Compound; Space group; System; Functional; Remark; ΔEf [eV]
AgAl5; P3m1; neutral B interstitial, 48-atom cell, Al-rich; HSE06; doubtful: it includes the strain energy of another functional's geometry; 1.10
Ga6InP5As2; R3m; V_P^× defect (site 1 of 5), relative to the pure elements, supercell of 42 atoms; r²SCAN; -; 3.90
Mg4IrPtSi2; P-6m2; neutral Si vacancy (next to 3 Pt), 32-atom cell, from the pure elements; GGA-PBEsol; doubtful; 1.82
Zr2NiAu3Al2; P3m1; neutral Zr vacancy (next to 6 Al, 7 Au and 1 Ni), 32-atom cell, from the pure elements; r2SCAN-L; doubtful: it includes the strain energy of another functional's geometry; 2.38
Pt2Sc2Ba; I4/mmm; Sc_Pt^× defect, relative to the pure elements, supercell of 25 atoms; r2SCAN+SOC; doubtful: it includes the strain energy of another functional's geometry; 4.15
Sr2Rh4Sn3Sb; P-4m2; neutral Sb-on-Rh antisite (site 2 of 3), 30-atom cell, from the pure elements; r2SCAN+SOC; doubtful: it includes the strain energy of another functional's geometry; 1.32
HfV6P4; P-6m2; neutral P vacancy (9-fold site), 33-atom cell, from the pure elements; GGA-PBEsol; -; 4.15
Co2HfSc; P4/mmm; V_Hf^× defect, relative to the pure elements, supercell of 32 atoms; r2SCAN+rVV10; doubtful: it includes the strain energy of another functional's geometry; 4.68
WMo3C4; Pmn21; neutral Mo-on-W antisite, 32-atom cell, from the pure elements; HSE06; doubtful: it includes the strain energy of another functional's geometry; 0.07
SnGe3Te4; Pm; neutral Sn-on-Te antisite (site 4 of 4), 32-atom cell, from the pure elements; rev-vdW-DF2; doubtful: it includes the strain energy of another functional's geometry; 1.25
Mg6CuGaO8; P4/mmm; neutral Mg vacancy (site 1 of 3), 32-atom cell, from the pure elements; r2SCAN+D4; doubtful: it includes the strain energy of another functional's geometry; 4.24
ZnPt6W; P4/mmm; Pt_Zn^× defect, relative to the pure elements, supercell of 32 atoms; PET-MAD-S 1.6 (machine-learned potential); -; 1.56
AlSbSe4; C2/m; Sb_Se^× defect (next to 1 Al and 2 Sb), relative to the pure elements, supercell of 36 atoms; r2SCAN+D3(BJ); doubtful: it includes the strain energy of another functional's geometry; -0.77
PtFeMnTi; F-43m; Pt_Fe^× defect, relative to the pure elements, supercell of 32 atoms; MACE-MPA-0 (machine-learned potential); -; -0.93
Ga3Y; Pm-3m; Ga_Y^× defect, 32-atom host supercell, Y-rich regime; r²SCAN; -; 4.32
Ga2Co3Gd; P6/mmm; V_Gd^× defect (6-fold site), relative to the pure elements, supercell of 36 atoms; MACE-MPA-0 (machine-learned potential); -; 3.47
BaSrMg4; F-43m; neutral Sr interstitial, 24-atom cell, from the pure elements; MACE-MPA-0 (machine-learned potential); -; 2.24
Au3Pd; Pmm2; V_Au^× defect (site 1 of 3), 32-atom host supercell, Pd-rich regime; r²SCAN; -; 0.57
Al3B2As5; I-4m2; V_Al^× defect (site 1 of 2), relative to the pure elements, supercell of 50 atoms; AM05; doubtful: it includes the strain energy of another functional's geometry; 2.03
Fe2Pt; Pnma; neutral Fe vacancy (site 2 of 2), 24-atom cell, Pt-rich; PET-OMat-S (machine-learned potential); -; 1.28
RuNb15; Pm-3m; V_Nb^× defect (site 1 of 4), 32-atom host supercell, Nb-rich regime; r²SCAN; -; 3.28
In2Ta3Se6; C2; In_Ta^× defect (site 2 of 2), relative to the pure elements, supercell of 33 atoms; GGA-PBEsol; -; 2.95
Ge2Bi2STe4; R3m; S_Te^× defect (next to 3 Bi), relative to the pure elements, supercell of 36 atoms; SevenNet-l3i5 (machine-learned potential); doubtful: it includes the strain energy of another functional's geometry; -0.15
LaSrNaF6; P3; H_i^× defect, relative to the pure elements, supercell of 27 atoms; SevenNet-0 (machine-learned potential); -; 2.59
NaInGe; F-43m; neutral Ge interstitial, 24-atom cell, from the pure elements; HSE06; doubtful: it includes the strain energy of another functional's geometry; 2.32
BaHSI; P6_3mc; V_S^× defect, relative to the pure elements, supercell of 32 atoms; r²SCAN; -; 2.35
Ni3PtSi2; P4mm; V_Si^× defect (next to 8 Ni and 1 Pt), relative to the pure elements, supercell of 24 atoms; r²SCAN; -; 3.21
In4N3P; P3m1; V_In^× defect (site 4 of 4), relative to the pure elements, supercell of 32 atoms; HSE06; doubtful: it includes the strain energy of another functional's geometry; 5.43
Ti2FeIr2CuAl2; P-4m2; neutral Fe-on-Al antisite, 32-atom cell, from the pure elements; GGA-PBEsol; -; 2.00
InYSe3; P3m1; V_In^× defect, relative to the pure elements, supercell of 35 atoms; rVV10; doubtful; 3.41
ZrHf4S2Se8; P3m1; Zr_i^× defect, relative to the pure elements, supercell of 45 atoms; GGA-PBEsol; doubtful: it includes the strain energy of another functional's geometry; -1.23
Pd5TiSi; P4/mmm; Pd_Ti^× defect, relative to the pure elements, supercell of 28 atoms; r²SCAN; -; 2.08